Formula & Space group & System & Functional & Result \\
\hline
BiReO₆H₂ & P1 & - & r2SCAN meta-GGA & atomic volume 11.8 Å³/atom \\
Sc2MgZn2 & P4/mbm & - & r2SCAN meta-GGA & PDOS(EF) of scandium 3d orbitals per eV per atom of Sc 1.04; PDOS(EF) of zinc 3d orbitals per eV per atom of Zn 0.014 \\
CuCo2Fe3(PO4)6 & R3 & - & r2SCAN+U & effective mass of holes in the a–b plane 3.3 m0; m*h,∥c 6.0 m0 \\
Cu₅Na₂Si₄O₁₄ & P1̄ & - & HSE06 hybrid DFT & calculated energy gap 4.04 eV \\
Sr2FeSbO6 & P-1 & - & HSE06 hybrid DFT & calculated energy gap 3.48 eV \\
Sn₃Ru₄Ti & I4/mmm & - & r2SCAN meta-GGA & rigidity modulus 92.3 GPa; E 241 GPa; Poisson's ratio ν 0.31; crystallographic density Dx 10.6 g/cm3; bulk modulus 209 GPa; elastic anisotropy index Aᵁ 0.07 \\
ZrSb₂ & I4/mcm & 121Sb Mössbauer spectrum & r2SCAN meta-GGA & isomeric shift of Sb referred to InSb -0.02 mm/s; signed quadrupole coupling constant (QCC) of Sb 8.57 mm/s; electric field gradient (EFG) Vzz at antimony nuclei -19.5 ×10²¹ V/m²; (Vxx − Vyy)/Vzz at the Sb site 0.81 \\
LaCrO3 & Imma & - & r2SCAN+U & dNN(Cr–O) 1.97 Å; dNN(La–O) 2.40 Å \\